DFT results

crystal	space group	system	theory	remark	surface energy σ [J/m²]
Ca2AgGaN	P21/m	(010) surface, 5.4 Å film	HSE06	doubtful: it includes the strain energy of another functional's geometry	1.0
(010) In1 Pd4 Sb3 surface	Imm2	11.2 Å slab	r2SCAN	-	1.1
(101̄0) Al3 Co1 Ni2 Zr3 surface	P6̄2m	11.7 Å slab	r2SCAN+rVV10	-	2.4
(001) O1 Zr2 surface	P4₂/mnm	4.9 Å slab	HSE06	doubtful: it includes the strain energy of another functional's geometry	1.8
Ti2Ni2Zn3	R-3m	(10-11) surface, 10.7 Å film	LDA	doubtful: it includes the strain energy of another functional's geometry	2.3
Ti2CrRh	P4/mmm	(110) surface, 6.4 Å film	r2SCAN	-	2.1
Sc5Sb4Se	Immm	(100) surface, 8.1 Å film	SOGGA	doubtful: it includes the strain energy of another functional's geometry	1.2
(110) Ga1 La2 Ni2 surface	Cmmm	11.3 Å slab	PET-OMat-S (machine-learned potential)	-	1.0
(010) ordered Mg₀.₅Cd₀.₅Se surface	Cm	4.3 Å slab	PET-OMat-S+D3(BJ) (machine-learned potential)	-	0.5
(010) cesium diiodobromide surface	Pnma	13.1 Å slab	r2SCAN	-	0.1
CaNi2Ga	P63/mmc	(10-10) surface, 3.5 Å film	PBEsol	-	1.7
(110) Hf1 Mg1 Ni1 Zn1 surface	F4̄3m	8.9 Å slab	PET-OMat-S (machine-learned potential)	-	1.4
(110) Ag1 Cu4 surface	I4/mmm	3.8 Å slab	PET-OMAD-S (machine-learned potential)	-	1.6
(010) Co3 Ge3 Pd1 Si1 surface	Cm	5.4 Å slab	PBEsol	doubtful: the cell's symmetry or starting geometry may have kept it from a lower structure	1.6
(100) Fe1 Pd6 Zn5 surface	C2/m	6.5 Å slab	PBEsol	-	1.4
(100) Ca1 Ni1 Sb2 surface	P4/nmm	8.6 Å slab	HISS	doubtful: it includes the strain energy of another functional's geometry	0.6
(100) Mo4 Zr1 surface	I4/m	7.2 Å slab	HSE06	doubtful: it includes the strain energy of another functional's geometry	2.7
Sr2MgZn	Fm-3m	(110) surface, 8.4 Å film	r2SCAN	-	0.5
(112̄0) Bi1 Co1 Cu1 Sn1 surface	P3m1	6.1 Å slab	PBEsol	-	1.1
(101) Rh1 Ru1 Zr4 surface	P4/mmm	15.6 Å slab	optB88-vdW	doubtful: it includes the strain energy of another functional's geometry	2.1
Hf3Mn2Pd	P4/mmm	(110) surface, 9.0 Å film	r2SCAN	doubtful: the cells may differ in a second way, such as a distortion that only some of them made, so their differences needn't come from the stated change	1.7
(010) Ga1 Te5 Y6 surface	C2/m	12.8 Å slab	r2SCAN+D3(BJ)-ATM	-	0.8
(112̄0) Br6 Cs1 Mn1 Y1 surface	P312	3.5 Å slab	LDA+U+SOC	doubtful: it includes the strain energy of another functional's geometry	0.2
(100) Be2 Ca1 N2 surface	I4/mcm	11.1 Å slab	r2SCAN+D4	-	2.7